Computed values

* gaseous Ru(EtCp)(CO)2, name: dicarbonyl(ethylcyclopentadienyl)ruthenium: ωB97M-V//ωB97X-D3(BJ) Ru(4d) character of the attached electron's orbital at the anion's equilibrium geometry 79 %, Ru(5s) character of the attached electron's orbital at the anion's equilibrium geometry 11 %, C(2p) character of the attached electron's orbital at the anion's equilibrium geometry 6 %, rms radius of the added electron's orbital at the anion equilibrium geometry 1.4 Å